Computed values

Calculations on a pair made of substitutional lanthanum on the zirconium site and substitutional titanium on the hafnium site in hafnium zirconate (Pc) (compositionally ordered alloy) with hybrid DFT (HSE06) (remark: the host may rearrange around La_Zr–Ti_Hf(+1)) yield a binding energy (positive if they attract) (La_Zr(0) + Ti_Hf(+1) → La_Zr–Ti_Hf(+1)) of 0.44 eV. Calculations on a pair made of substitutional carbon on the oxygen site and substitutional niobium on the hafnium site in m-hafnium(IV) oxide with hybrid DFT (HSE06) yield a binding energy (positive if they attract) (C_O(+3) + Nb_Hf(+1) → C_O–Nb_Hf(+4)) of -0.24 eV, a binding energy (positive if they attract) (C_O(+2) + Nb_Hf(+1) → C_O–Nb_Hf(+3)) of 0.54 eV, a binding energy (positive if they attract) (C_O(+1) + Nb_Hf(+1) → C_O–Nb_Hf(+2)) of 0.77 eV, a binding energy (positive if they attract) (C_O(-2) + Nb_Hf(+1) → C_O–Nb_Hf(-1)) of 1.71 eV, a binding energy (positive if they attract) (C_O(-2) + Nb_Hf(0) → C_O–Nb_Hf(-2)) of 0.49 eV and a binding energy (positive if they attract) (C_O(-2) + Nb_Hf(-1) → C_O–Nb_Hf(-3)) of -0.47 eV.